CaAgSb (space group P-6m2) by PET-MAD-S 1.6 (machine-learned potential) => bulk modulus K 45 GPa
zinc-blende strontium oxide by N12 (remark: doubtful) => bulk modulus K 66 GPa; vs experiment: SrO (Fm-3m): bulk modulus 88 GPa (ultrasonics)
ordered Li0.5Na0.5BiTe2 (space group Imma, no. 74), Imma atomic arrangement with 62% mixed pairs by SevenNet-l3i5 (machine-learned potential) => bulk modulus K 30 GPa
NiAs-type titanium monosulfide by SevenNet-0 (machine-learned potential) => bulk modulus K 130 GPa
ordered HgTl2Se0.5Te0.5 (space group P2/m, no. 10) by DFT (PBEsol) => bulk modulus K 23 GPa
CaSnCl6 (space group P312, no. 149) by r2SCAN meta-GGA => bulk modulus K 27 GPa
Al3SbAs2 (space group P-3m1, no. 164) by PET-OMAD-S (machine-learned potential) => bulk modulus K 73 GPa
LiPS (space group P2_1/m, no. 11) by rev-vdW-DF2 => bulk modulus K 36 GPa
Hf3Ni4Zn2 (space group C2/m, no. 12) by MACE-MPA-0 (machine-learned potential) => bulk modulus K 122 GPa
BaMoSe3 (space group Pm-3m, no. 221) by WC => bulk modulus K 81 GPa
HfTi2N2 (space group Immm, no. 71) by r2SCAN meta-GGA => bulk modulus K 213 GPa
CsCl-type LaIn by HSE06 hybrid DFT => bulk modulus K 51 GPa